Calculated properties

Task: estimate the r2SCAN result for the (001) surface of MgRuO4 (Pnc2) (ending in 2 O over Mg and, on the other side, ending in 2 O over Ru).
Answer: mean surface energy 0.98 J/m² and mean tensile surface stress averaged over directions -0.4 N/m

Q: What does r2SCAN+rVV10 give for the (100) face of monoclinic TaS₃ (outermost layer S, subsurface S, Ta, 2 S and S and, on the other side, outermost layer S, subsurface S, Ta, S, S, S, S and Ta)?
A: The mean surface energy is 0.46 J/m² and the mean tensile surface stress averaged over directions is 0.2 N/m.

Q: What does r2SCAN give for the (100) surface of BaSrNb4O12 (P4/mmm) (ending in half a plane of O over SrNb2O2 and, on the other side, ending in half a plane of O over BaNb2O2)?
A: The mean surface energy is 1.06 J/m² and the mean tensile surface stress averaged over directions is 0.1 N/m.

Q: What does r2SCAN give for the (110) surface of Er2Ru3Ge5 (Ibam) (ending in half a plane of Er over Ge and, on the other side, ending in half a plane of Er over 2 Ge)?
A: The mean surface energy is 1.66 J/m² and the mean tensile surface stress averaged over directions is 1.6 N/m.

Task: estimate the r2SCAN result for the (100) face of L12 Cu₃Al (outermost layer 2 Cu, subsurface CuAl and, on the other side, outermost layer CuAl, subsurface 2 Cu).
Answer: mean surface energy 1.77 J/m² and mean tensile surface stress averaged over directions 1.5 N/m

Q: What does r2SCAN give for the (001) surface of La2PdPtZn4 (Amm2) (ending in La over 2 Zn and Pd and, on the other side, ending in La over 2 Zn and Pt)?
A: The mean surface energy is 1.05 J/m² and the mean tensile surface stress averaged over directions is 1.2 N/m.

Task: estimate the r2SCAN result for the (101̄1) face of C14 TaCr₂ (outermost layer TaCr, subsurface Cr and, on the other side, outermost layer Ta, subsurface 2 Cr).
Answer: mean surface energy 3.65 J/m² and mean tensile surface stress averaged over directions 3.0 N/m

Task: estimate the r2SCAN result for the (100) face of Pd₂ZrGa (Fm3̄m) (outermost layer a half-occupied layer of ZrGa, subsurface 2 Pd).
Answer: mean surface energy 1.80 J/m² and mean tensile surface stress averaged over directions 2.7 N/m

Q: What does r2SCAN give for the (100) face of RhGa₃ (P4₂/mnm) (outermost layer 2 Ga, subsurface 2 Ga and Rh and, on the other side, outermost layer 2 Ga, subsurface Rh)?
A: The mean surface energy is 1.17 J/m² and the mean tensile surface stress averaged over directions is 0.7 N/m.

Q: What does r2SCAN give for the (001) face of Y₄Ni₃Pt (Pm) (outermost layer Y, subsurface Ni, Ni, Y, Y and Ni and, on the other side, outermost layer Y, subsurface Pt)?
A: The mean surface energy is 1.44 J/m² and the mean tensile surface stress averaged over directions is 1.8 N/m.

Task: estimate the r2SCAN result for the (100) face of Sr₂PdAuIn₄ (Amm2) (outermost layer a half-occupied layer of In, subsurface In and SrPd and, on the other side, outermost layer a half-occupied layer of In, subsurface SrAu).
Answer: mean surface energy 0.87 J/m² and mean tensile surface stress averaged over directions 0.8 N/m

Task: estimate the r2SCAN result for the (201̄) face of W₂NiP₃ (C2/m) (outermost layer P, subsurface W and, on the other side, outermost layer P, subsurface P and W₂Ni).
Answer: mean surface energy 1.91 J/m² and mean tensile surface stress averaged over directions 2.2 N/m

Q: What does r2SCAN give for the (110) surface of VMnAs (P4/nmm) (ending in V over MnAs and, on the other side, ending in MnAs over V)?
A: The mean surface energy is 1.44 J/m² and the mean tensile surface stress averaged over directions is 0.5 N/m.

Task: estimate the r2SCAN+rVV10 result for the (0001) face of HgSnSe (P3m1) (outermost layer a half-occupied layer of Hg, subsurface Sn and, on the other side, outermost layer a half-occupied layer of Hg, subsurface Se).
Answer: mean surface energy 0.54 J/m² and mean tensile surface stress averaged over directions 1.4 N/m

Q: What does r2SCAN give for the (100) face of Sc₅NiZn₄ (P4/mmm) (outermost layer 5 Sc, subsurface NiZn₄ and, on the other side, outermost layer NiZn₄, subsurface 5 Sc)?
A: The mean surface energy is 1.68 J/m² and the mean tensile surface stress averaged over directions is 1.2 N/m.

Q: What does r2SCAN give for the (112̄0) face of Co₄ZnSi₃ (R3) (outermost layer Si, subsurface CoZn and, on the other side, outermost layer Si, subsurface CoSi)?
A: The mean surface energy is 2.30 J/m² and the mean tensile surface stress averaged over directions is 2.4 N/m.

Task: estimate the r2SCAN+rVV10 result for the (001) face of CuTiSn₂S₅ (Cmc2₁) (outermost layer SnS, subsurface S and, on the other side, outermost layer S, subsurface Cu, S and Ti).
Answer: mean surface energy 0.39 J/m² and mean tensile surface stress averaged over directions -0.1 N/m

Q: What does r2SCAN give for the (100) face of Pt₂PdSn (P4/mmm) (outermost layer PtPd, subsurface PtSn and, on the other side, outermost layer PtSn, subsurface PtPd)?
A: The mean surface energy is 1.81 J/m² and the mean tensile surface stress averaged over directions is 2.0 N/m.

Q: What does r2SCAN give for the (110) face of YGe₂ (Cmmm) (outermost layer Ge, subsurface Ge and Ge)?
A: The mean surface energy is 1.06 J/m² and the mean tensile surface stress averaged over directions is 0.8 N/m.

Q: What does r2SCAN give for the (001) face of La₂Ir₃Sb₄ (Pnma) (outermost layer La, subsurface IrSb₂ and, on the other side, outermost layer Sb, subsurface IrSb)?
A: The mean surface energy is 1.10 J/m² and the mean tensile surface stress averaged over directions is 0.5 N/m.

Task: estimate the r2SCAN result for the (101) face of chalcopyrite CuGaSe₂ (outermost layer Cu, subsurface Se and Cu and, on the other side, outermost layer Se, subsurface Ga, Se and Ga).
Answer: mean surface energy 0.47 J/m² and mean tensile surface stress averaged over directions 0.1 N/m

Q: What does r2SCAN give for the (100) face of G-phase Ta₆Fe₁₆Si₇ (outermost layer 4 Fe, subsurface 4 Fe and Ta and, on the other side, outermost layer Ta₄Si₃, subsurface 4 Fe)?
A: The mean surface energy is 2.50 J/m² and the mean tensile surface stress averaged over directions is 2.7 N/m.

Q: What does r2SCAN give for the (101̄0) face of YbAuIn (P6̄2m) (outermost layer In, subsurface Au and, on the other side, outermost layer YbAuIn, subsurface In)?
A: The mean surface energy is 1.05 J/m² and the mean tensile surface stress averaged over directions is 0.7 N/m.

Q: What does r2SCAN give for the (110) face of CaFeOSe (Cmc2₁) (outermost layer O, subsurface Fe and, on the other side, outermost layer CaSe, subsurface CaSe)?
A: The mean surface energy is 0.64 J/m², the filled surface states above valence top is 0.17 eV and the mean tensile surface stress averaged over directions is 0.0 N/m.